Simulation summary

When the Ni-Ag-Cu-Al compound Ni$_2$AgCu$_2$Al$_5$ (space group C2/m, No. 12) is calculated with r²SCAN, the a-axis lattice constant is 12.10 angstrom, the b lattice parameter is 4.039 angstrom, the c is 6.813 angstrom, the density is 5.799 g cm⁻³, the average nearest-neighbor distance ⟨d$_{NN}$⟩ is 2.446 angstrom and the β (conventional cell) is 123.1 degrees.